With DFT (r2SCAN), we obtain for an O atom (bonded to 3 In and 1 Zn; 2.87 Å from the defect) at interstitial H (charge +1; as a hydroxyl; nearest metals In at 2.6 Å, Ga at 2.6 Å, In at 2.7 Å, In at 3.1 Å and In at 3.2 Å) in a-InGaZnO (In:Ga:Zn = 2:1:3) (remark: such values missed their lab check; a learned potential made the glass; includes a lasting rearrangement of the glass) a ¹⁷O C_Q of 2.28 MHz and an electric field gradient asymmetry parameter of 0.72.
Calculations on an O atom (bonded to 1 In and 2 Ga at 1.85 to 2.22 Å) in amorphous In-Ga oxide (In:Ga = 1:5) (defect-free, quenched sample 8) with LAK on r2SCAN geometries (remark: such values missed their lab check; a learned potential made the glass) yield a ¹⁷O C_Q of -5.24 MHz.
Calculations on an O atom (bonded to 2 Ga and 1 Zn; 2.54 Å from the defect) at an O vacancy holding one H (charge +1; as H on metal; the missing O was bonded to 3 Ga and 1 Zn; nearest metals Ga at 1.8 Å, Ga at 2.0 Å, Ga at 2.4 Å, Zn at 2.6 Å and Ga at 3.6 Å) in a-InGaZnO (In:Ga:Zn = 1:4:1) with DFT (r2SCAN) (remark: such values missed their lab check; a learned potential made the glass) yield a ¹⁷O C_Q of 6.05 MHz and an electric field gradient asymmetry parameter of 0.55.
With LAK on r2SCAN geometries, we obtain for an O atom (bonded to 3 In; 2.95 Å from the defect) at interstitial H (charge -1; as H on metal; nearest metals Zn at 1.6 Å, In at 1.9 Å, Zn at 2.5 Å, Ga at 3.5 Å and Ga at 3.5 Å) in non-crystalline InGaZnO₄ (remark: such values missed their lab check; a learned potential made the glass; usually not the lowest form at this charge) a ¹⁷O C_Q of 5.06 MHz.